- H-passivated Si(100)-2×1 surface made up of H–Si–Si–H dimers, band of the Si-H stretch of SiH bonded to three Si (4 modes per cell) at the reacting site before the step Si-H* + Mo(NtBu)2(NMe2)2 → Si-Mo(NtBu)2(NMe2)* + HNMe2, 1.2 nm² surface cell: PBEsol (remark: not checked against measurements) IR intensity per cell from the dynamic dipole normal to the surface 55 km/mol